F on O's site in Al2Si2O7 (Aea2) was studied in r2SCAN, against HSE06's band edges, where its donor level below the CBM equals 1.46 eV and its energy depth of the deepest F-related level equals 1.46 eV.
Within r2SCAN, against HSE06's band edges, interstitial F in BeSiN2 (Pca21) is found to have a donor level below the CBM of 4.34 eV, an ionisation energy of the defect's deepest level with respect to the closer band edge of 2.41 eV and an E_A − E_V of 2.41 eV.
The point defect H_i in La3Cu3Sb4 (I-43d, no. 220) was studied in a hydrogen-like model (on r2SCAN's band mass) (remark: a hydrogen-like estimate), where its donor level below the CBM equals 0.01 eV and its ionisation energy of the defect's deepest level with respect to the closer band edge equals 0.01 eV.
The point defect V_Zn in ZnGeP2 (P-42c, no. 112) was studied in r2SCAN, against HSE06's band edges, where its donor level below the CBM equals 0.50 eV, its E_A − E_V equals 0.47 eV and its ionisation energy of the defect's deepest level with respect to the closer band edge equals 0.47 eV.
Within r2SCAN, against HSE06's band edges, interstitial F in Sc2WO6 (P2/c) is found to have a donor level below the CBM of 2.50 eV, an E_A − E_V of 2.15 eV and an ionisation energy of the defect's deepest level with respect to the closer band edge of 2.15 eV.
A vanadium atom occupying a Ge lattice site in Ba4Ti4Ge5O22 (C2/m, no. 12) was studied in r2SCAN, against HSE06's band edges, where its donor level below the CBM equals 1.03 eV and its energy depth of the deepest V-related level equals 1.03 eV.
The point defect H_i in In2Si2O7 (C2/m, no. 12) was studied in r2SCAN, against HSE06's band edges, where its donor level below the CBM equals 0.34 eV, its ionisation energy of the defect's deepest level with respect to the closer band edge equals 0.34 eV and its E_f(H_i⁺) at the VBM referenced to H2(g) equals -2.17 eV.
Within a hydrogen-like model (on r2SCAN+rVV10's band mass), interstitial H in 1T-Sc2CCl2 (P-3m1) (remark: a hydrogen-like estimate) is found to have a donor level below the CBM of 0.03 eV and an ionisation energy of the defect's deepest level with respect to the closer band edge of 0.03 eV.
Within r2SCAN, against HSE06's band edges, the point defect B_Si in orthorhombic ZnSiN2 is found to have a donor level below the CBM of 4.12 eV, a B acceptor transition level relative to the VBM of 1.02 eV and an ionisation energy of the defect's deepest level with respect to the closer band edge of 1.02 eV.
Within r2SCAN, against HSE06's band edges, Co on Zn's site in BaZnSiO4 (P63) is found to have a donor level below the CBM of 3.23 eV, an E_A − E_V of 4.96 eV and an energy depth of the deepest Co-related level of 2.23 eV.
Within r2SCAN, against HSE06's band edges, the point defect H_i in rhombohedral Al4C3 is found to have a donor level below the CBM of 0.76 eV, an E_A − E_V of 1.40 eV, an ionisation energy of the defect's deepest level with respect to the closer band edge of 0.76 eV and a H⁺ interstitial formation energy at the valence band edge of 0.26 eV.
Within r2SCAN+rVV10, against HSE06's band edges, the point defect H_i in HgBeTe2 (I-42d, no. 122) is found to have a donor level below the CBM of 0.97 eV, an E_A − E_V of 0.94 eV, an ionisation energy of the defect's deepest level with respect to the closer band edge of 0.94 eV and a H⁺ interstitial formation energy at the valence band edge of 1.12 eV.
The point defect H_i in CuHg2AlTe4 (I-4, no. 82) was studied in r2SCAN+rVV10, against HSE06's band edges, where its donor level below the CBM equals 0.33 eV, its E_A − E_V equals 0.69 eV, its ionisation energy of the defect's deepest level with respect to the closer band edge equals 0.33 eV and its H⁺ interstitial formation energy at the valence band edge equals 1.19 eV.
Within r2SCAN, against HSE06's band edges, the point defect H_i in RbCuHfS3 (Cmcm, no. 63) is found to have a donor level below the CBM of 0.50 eV, an E_A − E_V of 1.16 eV and an ionisation energy of the defect's deepest level with respect to the closer band edge of 0.50 eV.
The point defect P_S in Li4Zn3S5 (R3m, no. 160) was studied in r2SCAN, against HSE06's band edges, where its donor level below the CBM equals 2.60 eV, its ionisation energy of the defect's deepest level with respect to the closer band edge equals 1.16 eV, its E_A − E_V equals 1.16 eV and its classical barrier for nonradiative carrier capture equals 1.11 eV.
The point defect N_O in PbCu2O2 (C2/c, no. 15) was studied in r2SCAN, against HSE06's band edges, where its donor level below the CBM equals 0.94 eV, its acceptor transition level of the dopant relative to the valence-band maximum equals 0.86 eV and its ionisation energy of the defect's deepest level with respect to the closer band edge equals 0.73 eV.
The point defect H_i in Li3InO3 (R-3, no. 148) was studied in r2SCAN+rVV10, against HSE06's band edges, where its donor level below the CBM equals 0.18 eV, its E_A − E_V equals 4.65 eV, its ionisation energy of the defect's deepest level with respect to the closer band edge equals 0.18 eV and its E_f(H_i⁺) at the VBM referenced to H2(g) equals -2.62 eV.
Within r2SCAN, against HSE06's band edges, the point defect H_i in Sc2SeS2 (Immm, no. 71) is found to have a donor level below the CBM of 0.37 eV, an ionisation energy of the defect's deepest level with respect to the closer band edge of 0.37 eV, an E_A − E_V of 1.76 eV and a H⁺ interstitial formation energy at the valence band edge of -0.01 eV.
Within r2SCAN, against HSE06's band edges, the point defect H_i in Cd3(BO3)2 (Pnnm, no. 58) is found to have a donor level below the CBM of 0.25 eV, an E_A − E_V of 2.98 eV, an ionisation energy of the defect's deepest level with respect to the closer band edge of 0.25 eV and an E_f(H_i⁺) at the VBM referenced to H2(g) of -1.17 eV.
Within r2SCAN, against HSE06's band edges, the point defect Pb_Bi in YBi3O6 (R-3, no. 148) is found to have a donor level below the CBM of 2.46 eV, an ionisation energy of the defect's deepest level with respect to the closer band edge of 1.04 eV and an acceptor transition level of the dopant relative to the valence-band maximum of 1.04 eV.
Within r2SCAN, against HSE06's band edges, the point defect H_i in AgCuAl2Te4 (I-4, no. 82) is found to have a donor level below the CBM of 1.30 eV, an E_A − E_V of 0.76 eV, an ionisation energy of the defect's deepest level with respect to the closer band edge of 0.76 eV and a H⁺ interstitial formation energy at the valence band edge of 1.13 eV.
The point defect H_i in CuHgBe2InTe5 (C2221, no. 20) was studied in r2SCAN, against HSE06's band edges, where its donor level below the CBM equals 1.04 eV, its E_A − E_V equals 0.44 eV, its ionisation energy of the defect's deepest level with respect to the closer band edge equals 0.44 eV and its H⁺ interstitial formation energy at the valence band edge equals 1.33 eV.
The point defect H_i in Zn2AuAlTe4 (I-42m, no. 121) was studied in r2SCAN, against HSE06's band edges, where its donor level below the CBM equals 0.81 eV, its E_A − E_V equals 0.85 eV, its ionisation energy of the defect's deepest level with respect to the closer band edge equals 0.81 eV and its H⁺ interstitial formation energy at the valence band edge equals 1.08 eV.
The point defect P_S in LiZn3InS5 (P1, no. 1) was studied in r2SCAN, against HSE06's band edges, where its donor level below the CBM equals 2.09 eV, its E_A − E_V equals 1.34 eV and its ionisation energy of the defect's deepest level with respect to the closer band edge equals 1.34 eV.
Within r2SCAN+rVV10, against HSE06's band edges, the point defect Pd_Ag in AgCdBeBS4 (I-4, no. 82) is found to have a donor level below the CBM of 2.59 eV, an E_A − E_V of 1.95 eV, an ionisation energy of the defect's deepest level with respect to the closer band edge of 1.26 eV, an acceptor-related photoluminescence band maximum ħω_max of 1.53 eV and a classical barrier for nonradiative carrier capture of 1.36 eV.
Within r2SCAN+rVV10, against HSE06's band edges, the point defect H_i in HgBe7Te8 (Cm, no. 8) is found to have a donor level below the CBM of 1.68 eV, an E_A − E_V of 0.42 eV, an ionisation energy of the defect's deepest level with respect to the closer band edge of 0.42 eV and a H⁺ interstitial formation energy at the valence band edge of 1.61 eV.
The point defect H_i in WMoS4 (Pmma, no. 51) was studied in r2SCAN+rVV10, against HSE06's band edges, where its donor level below the CBM equals 0.53 eV, its E_A − E_V equals 1.13 eV, its ionisation energy of the defect's deepest level with respect to the closer band edge equals 0.53 eV and its H⁺ interstitial formation energy at the valence band edge equals 1.37 eV.
The point defect H_i in Ba2Sr2SnTe5 (C2, no. 5) was studied in r2SCAN, against HSE06's band edges, where its donor level below the CBM equals 1.35 eV, its E_A − E_V equals 0.99 eV, its ionisation energy of the defect's deepest level with respect to the closer band edge equals 0.99 eV and its H⁺ interstitial formation energy at the valence band edge equals 0.72 eV.
Within r2SCAN+rVV10, against HSE06's band edges, the point defect Sb_Te in chalcopyrite LiAlTe2 is found to have a donor level below the CBM of 2.60 eV, an E_A − E_V of 1.27 eV, an ionisation energy of the defect's deepest level with respect to the closer band edge of 1.27 eV, an acceptor-related photoluminescence band maximum ħω_max of 1.44 eV and a classical barrier for nonradiative carrier capture of 1.43 eV.
Within r2SCAN, against HSE06's band edges, the point defect Ni_Cu in CuMgBeAlS4 (I-4, no. 82) is found to have a donor level below the CBM of 2.39 eV, an ionisation energy of the defect's deepest level with respect to the closer band edge of 1.11 eV, an E_A − E_V of 2.84 eV, a classical barrier for nonradiative carrier capture of 3.95 eV and an acceptor-related photoluminescence band maximum ħω_max of 2.11 eV.
The point defect N_O in ZrOSe (P213, no. 198) was studied in r2SCAN+rVV10, against HSE06's band edges, where its donor level below the CBM equals 2.51 eV, its acceptor transition level of the dopant relative to the valence-band maximum equals 0.42 eV and its ionisation energy of the defect's deepest level with respect to the closer band edge equals 0.42 eV.
Within r2SCAN, against HSE06's band edges, the point defect Cl_i in GaAl5O9 (C2/m, no. 12) is found to have a donor level below the CBM of 3.16 eV, an ionisation energy of the defect's deepest level with respect to the closer band edge of 2.82 eV and an E_A − E_V of 2.82 eV.